DFT results

Formula	Space group	System	Theory	Remark	Result	expt.
C11b NbSi<sub>2</sub>(001) surface	-	8.2 Å slab	MACE-MPA-0 (machine-learned potential)	-	surface energy 1.86 J/m2	-
V<sub>2</sub>CN(110) surface	No. 123	4.1 Å slab	DFT-LDA	-	surface energy 1.73 J/m2	-
LaBi2GaBr3	P4/mmm	-	GGA-PBEsol	doubtful: the cell and its end members may not have kept one structure	energy of mixing from La3GaBr3 and Bi3GaBr3 in the Pm-3m structure 3.870 meV/atom	-
In<sub>3</sub>PAsSb	No. 44	-	HSE06 hybrid DFT	-	calculated widest gap near the Fermi level 0.536 eV; calculated gap between filled and empty levels 0.536 eV	-
orthorhombic CsPbBr<sub>3</sub>	-	-	PBE+D3	-	calculated smallest direct gap 2.917 eV	-
MoAl<sub>5</sub> intermetallic	No. 182	(10-10) face, 12.7 Å slab	PET-OMat-S (machine-learned potential)	-	surface energy 1.91 J/m2	-
magnesium lanthanum tantalum oxide Mg<sub>2</sub>LaTaO<sub>6</sub>	No. 148	(11-20) face, 11.1 Å slab	RPBE	-	electron affinity 1.51 eV	-
ZrTiN	Pmn21	(100) surface, 7.9 Å film	RPBE	-	work function 3.01 eV	-
AlVSe<sub>2</sub>Te<sub>2</sub>	No. 6	two-dimensional crystal, 2 ML	PBE+D3(BJ)	-	cleavage energy 0.56 J/m2	-
WSeTe	P63mc	neutral Se vacancy, 24-atom cell	HSE06@PBE	-	calculated widest gap near the Fermi level 0.945 eV; calculated gap between filled and empty levels 0.945 eV	-
ferroelectric NaNO<sub>2</sub>(010) surface	-	8.2 Å slab	GGA-PBE	-	electron affinity 4.43 eV	-
reidite (ZrSiO<sub>4</sub>)	-	(001) face, 10.5 Å slab	GGA-PBE	-	calculated band gap 4.05 eV	bulk ZrSiO4 (body-centred tetragonal, I41/amd): band gap = 6.5 eV (approximate)
AlB2-type YB<sub>2</sub>	-	boron-site nitrogen (N<sub>B</sub>), -1% biaxial strain in the (0001) plane, 1/16 doping	GGA-PBE	-	density of states within about 0.4 eV of the Fermi level 0.301 states/eV per atom	-
ZnSiAsSb	R3m	(11-20) surface, 8.2 Å film	GGA-PBEsol	-	mean distance to the nearest neighbour 2.398 Å; distance between the film's outermost nuclei 6.893 Å; shortest distance between two atoms 2.258 Å	-
NiAgCu<sub>2</sub> intermetallic	No. 164	(10-10) face, 9.2 Å slab	GGA-PBE	-	surface energy 0.99 J/m2	-
HP3-SiS<sub>2</sub>(110) surface	-	12.0 Å slab	HSE06@PBE	-	calculated smallest direct gap 3.626 eV	-